First-principles data

Within r2SCAN with HSE06 band edges, a Cl substitutional on O (Cl_O) in α-gallium oxide (Δμ_i = 0 for all elements, relative to the elemental phases) (remark: not converged with the cell's size; not checked against measurements) is found to have a midgap formation energy of 3.13 eV and a preferred defect charge q with the electron chemical potential at mid-gap of 1 e. hydroxylated α-Al2O3(1-102) with 4.1 terminal OH and 4.1 bridging OH per nm², with HCl adsorbed (coverage 0.82 per nm², reacted: split into Cl (on Al) and H (on O), 1 Cl-H bond opened) was studied in r2SCAN+rVV10 (remark: not checked against measurements), where its E_ads for reactive adsorption from the gas phase (negative if exothermic) equals -2.12 eV. The B-vacancy pair (B_Ga–V_Ga) in gallium nitride (GaN) (lowest-energy state along the hop path) was studied in HSE06 (remark: a rival form or path lies close; not checked against measurements), where its relaxation volume in charge state -3 with the Fermi level at the valence band maximum equals -8.2 Å^3 and its relaxation volume for q = -3, E_F at the CBM equals -26.5 Å^3. Within CCSD(T)//ωB97X-D3(BJ), the gas-phase dissociative ionization e⁻ + BMe2F → BMeF⁺ + CH3 + 2 e⁻ (remark: not checked against measurements) is found to have a minimum energy thermochemically required for the reaction at 0 K of 11.42 eV. Within HSE06 (relaxed in HSE06) + transition-state theory with r2SCAN prefactors, H interstitial in 5:1:3 (In:Ga:Zn) amorphous In-Ga-Zn oxide (sample average) (remark: a learned potential made the glass; the activation energy is too high, to judge by measurements) is found to have a log D (base 10, D in cm²/s) for the +1 charge state at 100 °C of -19.7, a log D (base 10, D in cm²/s) for the +1 charge state at 200 °C of -15.8, a log D (base 10, D in cm²/s) for the +1 charge state at 300 °C of -13.2 and a log D (base 10, D in cm²/s) for the +1 charge state at 400 °C of -11.4. An Au interstitial (Au_i) in 2H-molybdenum disulfide (under the most favourable growth conditions for the dopant, Δμ_Au = 0 eV relative to the elemental phase) was studied in r2SCAN+rVV10 with HSE06 band edges (remark: a lower state may be missing; not checked against measurements), where its formation energy in the +1 charge state with the Fermi level at the valence band maximum equals 1.85 eV, its formation energy in the 0 charge state with the Fermi level at the valence band maximum equals 3.08 eV and its midgap formation energy equals 2.59 eV. A carbon–silicon divacancy (V_C–V_Si) in 4H-silicon carbide (4H polytype, charge 0, spin 1, on the hexagonal site of Si and the quasi-cubic site of C, about Cs symmetry, nucleus: Si with 4 C at 1.83 to 1.91 Å, 1.83 Å from the atom with the most spin, mean of 2 alike, the 2nd highest in isotropic coupling's size of 3 such) was studied in r2SCAN on HSE06 geometries (remark: the ground state is unsure), where its atomic spin population (Voronoi partitioning) equals 0.001 electrons. Within HSE06, a Na substitutional on In (Na_In) in rhombohedral indium gallium zinc oxide (ZnInGaO4) (R3m) is found to have a nearest-neighbour Na–O distance, charge state 0 of 2.19 Å, a Na displacement from the ideal lattice site, charge state 0 of 0.30 Å, a nearest-neighbour Na–O distance, charge state -1 of 2.29 Å, a Na displacement from the ideal lattice site, charge state -1 of 0.08 Å, a nearest-neighbour Na–O distance, charge state -2 of 2.34 Å and a Na displacement from the ideal lattice site, charge state -2 of 0.01 Å. gaseous TeI3 (name: tellurium triiodide) was studied in PBE0-D3(BJ)//ωB97X-D3(BJ) (remark: not checked against measurements; probably a little low, as the bonds to iodine come out too short), where its vertical electron affinity (VEA) equals 2.85 eV and its VDE of the anion equals 3.70 eV. A freestanding 1.13 nm (110) film of cubic aluminum (Al) (Fm-3m) (8-atomic-layer film with current flowing along [001] at 300 K) was studied in PBEsol on rescaled r2SCAN geometries (remark: not checked against measurements), where its G_ball/W (ΔE_F = -0.2 eV) equals 18.6 G₀/nm, its G_ball/W (ΔE_F = -0.1 eV) equals 19.2 G₀/nm, its G_ball/W (ΔE_F = +0.1 eV) equals 18.7 G₀/nm and its G_ball/W (ΔE_F = +0.2 eV) equals 18.2 G₀/nm. Within r2SCAN+rVV10, MoF6 on an otherwise clean W(110) surface (adsorbed as the whole molecule, 0.88 per square nanometre) (remark: partly dissociated, with a bond stretched by over 18%; at best metastable, as a reacted form is lower in r2SCAN+rVV10) is found to have a shortest interfacial F-W bond, adsorbate F to substrate W of 2.01 Å and a maximum change in Mo–F bond length upon adsorption of 0.447 Å. one Co atom on free-standing graphene with a hexavacancy (one ring removed) was studied in r2SCAN+rVV10 (remark: not checked against measurements; the atom falls into the opening, which then holds it; leaving the opening costs more), where its E_b for penetration through the sheet, from the landing site equals 0.00 eV. Within PBE0-D3(BJ)//ωB97X-D3(BJ), the gas-phase dissociation Mn(MeCp) → Mn + MeCp (remark: not checked against measurements) is found to have an energy required to break the bond at T = 0 K of 2.47 eV. Within RPA@PBEsol//r2SCAN+rVV10, TiCl4 on the hydroxylated (-111) facet of monoclinic-phase ZrO2 bearing 4.5 bridging OH nm⁻² (adsorbed as the whole molecule, 0.75 per square nanometre) (remark: not checked against measurements; a bond of the surface opens) is found to have an E_ad (negative values indicate attraction to the surface) of -2.61 eV. In-site W with added H close to the a-Al2O3/a-In3GaZn2O8 interface (at a depth of 0.3 Å in amorphous In3GaZn2O8 from interface 1) was studied in r²SCAN (remark: one site in one model; one charge is only metastable; the glass itself may hold the carrier; the same calculation in HSE06 missed its lab check), where its +4/+3 trap level above the valence band edge of amorphous In3GaZn2O8 equals 1.80 eV, its +4/+2 trap level above the valence band edge of amorphous In3GaZn2O8 equals 1.53 eV and its +3/+2 trap level above the valence band edge of amorphous In3GaZn2O8 equals 1.25 eV. An ordered monolayer of the thiol C12H26S (R-SH → RS* + ½ H2, R = dodecyl) on bare Ta(110) substrate (Γ = 4.35 molecules nm⁻², 1/cell) was studied in rev-vdW-DF2 (remark: not checked against measurements), where its reaction energy per molecule relative to the uncoated surface and gas-phase molecules (negative = favorable) equals -3.68 eV, its reaction energy per unit area relative to the uncoated surface and gas-phase molecules (negative = favorable) equals -16.0 eV/nm² and its substrate work function before coating equals 4.98 eV. Within LDA on r2SCAN+rVV10 geometries, a free-standing (001) film of 6 cation layers cut from polar orthorhombic (Pca21) Hf0.5Zr0.5O2 (polar axis c, Hf and Zr in alternate planes, at -1.5% biaxial strain, bare, faces named by its polarization as cut) (remark: not checked against measurements; the film left that phase as it relaxed, and what it became depends on the search) is found to have a slab excess energy over the equally strained bulk, divided by the combined area of both faces of 1.725 J/m^2, an energy difference ΔE relative to the undeformed monoclinic (P21/c) bulk crystal of 501.8 meV per cation and a vacuum level (VL) offset of the +P face with respect to the −P face of 0.00 eV. Within r2SCAN+rVV10, a short-circuited RuAl(110)/Hf0.5Zr0.5O2(001)/RuAl(110) capacitor with a ferroelectric Pca2_1 film (8 cation planes thick, ordered alloy, CsCl-type RuAl strained to fit the film, abrupt single-domain model, polarization counted from cubic fluorite, planes counted from the interface that the polarization points away from) (remark: not checked against measurements) is found to have an out-of-plane polar cation–anion displacement in cation layer 2 of 0.28 Å, an out-of-plane polar cation–anion displacement in cation layer 3 of 0.29 Å, an out-of-plane polar cation–anion displacement in cation layer 4 of 0.29 Å, an out-of-plane polar cation–anion displacement in cation layer 5 of 0.29 Å, an out-of-plane polar cation–anion displacement in cation layer 6 of 0.29 Å and an out-of-plane polar cation–anion displacement in cation layer 7 of 0.30 Å. An In atom (with a share of the trapped electrons; neighbours O at 2.15, 2.20, 2.31 and 2.42 Å; nearest metal In at 2.81 Å; 1.83 Å from the defect) at an O vacancy (charge 0; the missing O was bonded to 2 In and 2 Zn; nearest metals In at 1.3 Å, In at 1.8 Å, Zn at 2.3 Å, Zn at 2.7 Å and Ga at 3.5 Å) in amorphous multicomponent oxide with In, Ga and Zn cations in a mole ratio of 2:1:1 was studied in HSE06 ΔSCF on r2SCAN geometries (remark: not checked against measurements; a learned potential made the glass; includes a lasting rearrangement of the glass), where its In 3d BE shift vs. mean In BE of the defect-free film equals 0.13 eV. Within LAK on r2SCAN geometries, an O atom (bonded to 4 Zn; 3.65 Å from the defect) at interstitial H (charge -1; as a hydroxyl; nearest metals Zn at 2.4 Å, Zn at 2.4 Å, Zn at 2.6 Å, Zn at 2.6 Å and Zn at 2.7 Å) in amorphous Ga-Zn oxide (Ga:Zn = 1:5) (remark: such values missed their lab check; a learned potential made the glass; metals trap two of the electrons, and in HSE06 such forms are almost never as stable as charge +1; includes a lasting rearrangement of the glass; the sign means little, as η is near 1) is found to have a ¹⁷O NMR quadrupolar coupling parameter C_Q of 2.44 MHz. Within scalar-relativistic r2SCAN, an isolated pair of neutral Na and Se atoms (lowest electronic state found) is found to have a highest occupied molecular orbital (HOMO) energy at r = 0.2 Å of -4.48 eV, a highest occupied molecular orbital (HOMO) energy at r = 0.25 Å of -3.65 eV, a highest occupied molecular orbital (HOMO) energy at r = 0.3 Å of -3.41 eV, a highest occupied molecular orbital (HOMO) energy at r = 0.35 Å of -3.23 eV, a highest occupied molecular orbital (HOMO) energy at r = 0.4 Å of -3.39 eV and a highest occupied molecular orbital (HOMO) energy at r = 0.45 Å of -3.99 eV. gaseous GaMe2(PH3) (name: dimethyl(phosphine)gallium) was studied in ωB97M-V//ωB97X-D3(BJ) (remark: not checked against measurements), where its vertical ionisation energy (VIE) equals 6.05 eV, its adiabatic ionization energy (AIE) equals 5.17 eV, its vertical electron affinity (VEA) equals 0.24 eV, its EA (adiabatic) equals 0.86 eV and its VDE of the anion equals 1.26 eV. HfCl4 adsorbed on a full inhibitor layer of butylphosphonic acid (bound by BuPO3H2 + OH* → PC4H10O3* + H2O; 3.3 per nm²) on a-HfO2 slab with 6.7 surface OH per nm² (1.19 nm² supercell, gas pressure 10 Pa) was studied in transition-state theory on ωB97M-V//r2SCAN+rVV10 (remark: not checked against measurements; it binds more strongly between the inhibitors; one patch of a glass that a learned potential made; rates may be too high at low temperature; with estimated vibrations), where its log10 θ_eq of the intact molecule at 250 °C, neglecting reactions equals 0.0. the Si adatom on Rh-terminated Pnma Rh2Si(100) (without reconstruction, thermodynamically most stable termination) was studied in GGA-PBEsol (remark: not checked against measurements), where its effective formation energy for the stoichiometric composition of the bulk at 300 °C, relative to that bulk equals 1.29 eV. Within DD-RSH-CAM, a N interstitial (N_i) in A-type lanthanum oxide (remark: the guest may have taken a host atom's site) is found to have a nearest-neighbour N–La distance, charge state -3 of 2.66 Å. Within HSE06 on r2SCAN+rVV10 geometries, ZrO2:Ba (Pca2₁, 3.12% cation-site substitution, 1.56% of O sites vacant for charge balance) ((111) epitaxial film, 0% biaxial strain, alloy modeled by one Zr31BaO63 SQS) (remark: not checked against measurements) is found to have a computed E_g (counting any defect levels) of 5.29 eV. Within r2SCAN+rVV10, a 5-layer stack of BN in Ab Ca Ab Ba Ab stacking (stacking notation starts at the bottom, capitals mark anions) is found to have an interlayer spacing between layers 1 and 2 from the bottom (nearest atomic planes) of 3.275 Å, an interlayer spacing between layers 2 and 3 from the bottom (nearest atomic planes) of 3.262 Å, an interlayer spacing between layers 3 and 4 from the bottom (nearest atomic planes) of 3.273 Å and an interlayer spacing between layers 4 and 5 from the bottom (nearest atomic planes) of 3.285 Å. Within HSE06 on r2SCAN geometries, an O atom (bonded to 1 In, 1 Ga and 1 Zn; 3.56 Å from the defect) at interstitial H (charge +1; as a hydroxyl; nearest metals Zn at 2.3 Å, Ga at 2.4 Å, Zn at 2.7 Å, In at 2.8 Å and Ga at 2.9 Å) in amorphous multicomponent oxide with In, Ga and Zn cations in a mole ratio of 3:1:2 (remark: such values missed their lab check; a learned potential made the glass) is found to have a ¹⁷O NMR quadrupolar coupling parameter C_Q of -4.63 MHz. Zn_Al at the 180° domain wall parallel to (10-10) in hexagonal wurtzite AlN (zigzag inversion domain boundary (IDB*), charge state q = -1, one defect per 93 Å² of wall, planar wall motion) was studied in HSE06 on r2SCAN+rVV10 geometries (remark: not checked against measurements), where its total barrier to moving the same area of domain wall with no defect present equals 3.071 eV. Within r²SCAN, a molecule of O2 occupying an interstice in an amorphous oxide of In and Ga in the atomic ratio 1:1 (next to a void, where at charge 0 it settles as molecular O2 in the triplet state, one O lacking metal bonds and the other forming a 2.44 Å bond to In) (remark: a learned potential made the glass; not checked against measurements, and a related check on crystals missed; one site in one model) is found to have a transition level ε(0/-2) measured down from the CBM of 0.62 eV, a transition level ε(0/-1) measured down from the CBM of 0.81 eV and a transition level ε(-1/-2) measured down from the CBM of 0.42 eV. atomic I adsorbed on Al-terminated RuAl(100) was studied in detailed balance with unit sticking on RPBE//rev-vdW-DF2 (remark: the same calculation in rev-vdW-DF2 missed its lab check on binding energies), where its common logarithm of the desorption rate coefficient k_des in s⁻¹ at 200 °C equals -15.1, its common logarithm of the desorption rate coefficient k_des in s⁻¹ at 300 °C equals -10.0 and its common logarithm of the desorption rate coefficient k_des in s⁻¹ at 400 °C equals -6.5. Within HSE06 on r2SCAN geometries, a Zn atom (bonded to 4 O; 3.03 Å from the defect) at interstitial H (charge -1; as a hydroxyl; nearest metals In at 2.5 Å, Zn at 2.5 Å, In at 2.9 Å, Zn at 3.0 Å and In at 3.2 Å) in amorphous multicomponent oxide with In, Ga and Zn cations in a mole ratio of 2:2:1 (remark: such values missed their lab check; a learned potential made the glass; metals trap two of the electrons, and in HSE06 such forms are almost never as stable as charge +1; includes a lasting rearrangement of the glass) is found to have a C_Q(⁶⁷Zn) of 11.0 MHz.